Calculated properties

| Compound | Space group | System | Method | Remark | Result | experimental value |
|---|---|---|---|---|---|---|
| VSnS₄ | P3m1 | no spin | r2SCAN | doubtful: it includes the strain energy of another functional's geometry | energy relative to the solution obtained from ferromagnetic initial spins 288.6 meV per V atom | - |
| BaSrTiSnO6 | F-43m | -3% biaxial strain in the (001) plane | HSE06+D3(BJ)-ATM | - | calculated smallest direct gap 5.122 eV | - |
| Ni₃Pd | Cmmm | - | PBE | - | D_calc 9.495 g/cm³; mean distance to the closest neighbouring atom 2.448 angstrom; cell parameter a 2.663 angstrom; cell parameter along the b axis 4.353 angstrom; unit-cell parameter c 8.523 angstrom; average Pd-site bond length (10 nearest neighbors) 2.598 angstrom | - |
| LiCuCl2 | P4/mmm | - | optB88-vdW | - | calculated smallest direct gap 1.550 eV | - |
| AuCoAs | P6̄2m | at 2.5 GPa | r2SCAN | - | magnetic moment 0.55 Bohr magnetons per atom | - |
| Al2PAs | R3m | - | GFN1-xTB (tight binding) | - | cell volume per atom 21.4 Å3/atom | - |
| BiSb3Se3Te3 | R3m | - | PBE+D3(BJ) | - | cell volume per atom 29.3 Å3/atom | - |
| S | P3121 | - | revPBE+D3 | - | harmonic mean of the directional hole effective masses 0.996 m₀ | - |
| Ge₃Si | P6₃mc | - | PBE | - | cell volume per atom 23.1 Å3/atom | - |
| CdZn₃O₄ | Cm | - | r2SCAN | - | CBM effective mass 0.14 m₀ | - |
| Cd6S4SeTe | P3m1 | - | Stillinger-Weber (force field) | - | lowest optical phonon frequency at Γ (imaginary shown as negative) 36.64 cm-1 | - |
| high quartz (SiO₂) | - | +2.4% biaxial strain in the (0001) plane, other dimensions held | LDA | doubtful | harmonic mean of the directional hole effective masses 2.872 m₀ | - |
| TiSn₂O₆ | C2 | - | PBEsol | without LO-TO splitting | maximum zone-center phonon frequency (no LO-TO splitting) 823 cm-1 | - |
| YB₆ | Pm3̄m | - | r2SCAN | - | average DOS within approximately ±0.2 eV of the Fermi level 0.120 states/eV per atom; Hill shear modulus 92.83 GPa; Hill-averaged Young's modulus 237.7 GPa; elastic tensor component C11 485.5 GPa; elastic tensor component C12 27.26 GPa; elastic tensor component C44 45.37 GPa | Young's modulus = 383 GPa |
| GaS | Fm3̄m | - | LDA | - | electronic DOS g(E_F) 0.404 states/eV per atom; average Fermi velocity 9.312 10⁵ m/s; ΔE (vs. R3̄m phase) 151.1 meV per atom | - |
| Na₆CdBr₈ | Fm3̄m | on the lattice of Na6CdCl8 | PBEsol | - | static ε_r 5.4 | - |